Calculated properties

According to r²SCAN+rVV10, Ti(OMe)4 adsorbed on Si(100)-(2×1), with one H on each dimer atom (undissociated, 0.85 molecules/nm²) has a surface distortion energy of 0.01 eV, a molecular deformation energy on adsorption of 0.05 eV, an adsorbate-surface interaction energy E$_{int}$ at the adsorbed geometry of -0.58 eV and an E$_{ads}$,nl (nonlocal dispersion part of the adsorption energy) of -0.39 eV.

According to optB88-vdW//rev-vdW-DF2, the reaction Ru(EtCp)2* + O* → Ru(EtCp)* + cyclo[C(CH2CH3)(O)CHCHCHCH]* on Ru(0001) precovered with 5.0 O per nm² (cell cross-section 1.59 nm^2) (remark: the same calculation in rev-vdW-DF2 missed its lab check on clean surfaces' barriers; the clean surface's value is doubtful; DFT didn't follow the whole path; the clean surface's cell may differ in width; it binds differently on the clean surface) has an E$_{TS}$(covered) − E$_{TS}$(clean), both relative to the gas phase of 1.42 eV.

At the DFT-LDA level, Zn/Ti co-doped rocksalt GaN with 8.33% Zn and 8.33% Ti on the cation sites (relaxed lattice parameters and positions (zero stress), one Ga$_{40}$Zn$_4$Ti$_4$N$_{48}$ SQS, no configurational averaging) (remark: the same calculation in HSE06 missed its lab check) shows a computed energy band gap (counting any defect levels) of 0.91 eV.

At the RPBE//r²SCAN+rVV10 level, the reaction SiHSiH3(g) + H* → SiH2(SiH3)* (insertion in a surface bond) at a surface Ge atom on Ge(001)-(2×1)-H surface (periodic surface cell, 2.56 nm²) (remark: not checked against measurements; a structure isn't fully relaxed) shows an energy of the product relative to the separated reactants of -2.45 eV.

According to PW6B95-D3(BJ)//ωB97X-D3(BJ), the gas-phase ligand-exchange reaction TiBr$_4$ + SiH(CH$_3$)$_3$ → TiHBr$_3$ + SiBr(CH$_3$)$_3$ (remark: not checked against measurements) has a ΔH of reaction at 298 K of 68.3 kJ/mol.

At the r²SCAN+rVV10 level, the reaction O-H* + HfCp2Cl2 → O-Hf(C5H5)Cl2* + CpH (HfCp2Cl2 = dichlorobis(cyclopentadienyl)hafnium) at a full inhibitor layer of acetic acid (bound by AcOH + OH* → C2H3O2* + H2O; 6.7 per nm²), less one molecule per cell, on a-HfO$_2$ with an OH site density of 6.7 sites/nm² (simulation cell cross-section 1.19 nm²) (remark: not checked against measurements; a surface atom is drawn up, over an unknown barrier; one patch of a glass that a learned potential made) shows a ΔE$_{rxn}$ (separated reactants → adsorbed products) of -0.88 eV and a reaction energy from the separated reactants to the separated products of -0.46 eV.

According to ωB97X-D3(BJ), gaseous SiH4 (name: silane) has an E$_{ZPE}$ of 0.857 eV, a lowest harmonic frequency of 932 1/cm and a maximum harmonic wavenumber ν̃_max of 2265 1/cm.

According to rev-vdW-DF2//r²SCAN+rVV10, the etch step *TiF2 + HCl(g) → *TiF2-Cl + H (on 1 O) (HCl splitting its H-Cl bond) on surface-fluorinated rutile TiO$_2$(110) with F coverages of 5.2 nm⁻² (terminal) and 5.2 nm⁻² (bridging) (site containing one Ti center with initial ligands O (1.86, 1.90, 1.90, 2.02 Å) and F (1.97, 1.97 Å), 1.15 nm² slab cell) (remark: not checked against measurements; sensitive to the slab's thickness; the surface is metastable, as it has a lower form) has a ΔE$_{ads}$ before reaction (negative if bound) of -0.17 eV.

According to PBE0-D3(BJ)/SMD//B3LYP-D4, the aqueous cleavage of the Si-Si bond of Si(OSiH3)3-SiH3 (a cluster model of silicon under its native oxide) by water (pure water, 3 explicit water molecules added, via the associative pathway) (remark: this method missed its lab check; the change with temperature is unreliable) has a lg(k/s⁻¹) per bond from Eyring theory in pure H2O at 80 °C of -5.8 and a lg(k/s⁻¹) per bond from Eyring theory in pure H2O at 160 °C of -3.9.

According to RPBE//r²SCAN+rVV10, the reaction 1/2 I2(g) → I(surface) on initially bare Pt(111), after adsorbing 11.2 I per nm² (0.80 nm² cell) (remark: r2SCAN+rVV10 missed its lab check; a rebuilt layer, which a real surface needn't reach; r2SCAN+rVV10's magnetism here may be an artefact) has a coverage-averaged reaction energy, 0 → this coverage of -0.40 eV and a mean energy change of the reaction on going from 7.5 nm⁻² to this coverage of 0.09 eV.

According to RPBE//rev-vdW-DF2, C14 TiZn$_2$ (P6$_3$/mmc) (remark: not checked against measurements) has a ΔH$_f$ of -0.19 eV/atom.

According to PBEsol on HSE06 geometries, the mean line of the regular Si atoms inside the amorphous SiO2 in a stack of bilayer of a-SiO$_2$ on top of a-InGaZnO$_4$ (remark: one small model of the interface; the frozen core made Si's shifts 12% too large in test molecules) has an RMS deviation of per-atom initial-state Si 2p shifts from their mean of 0.23 eV.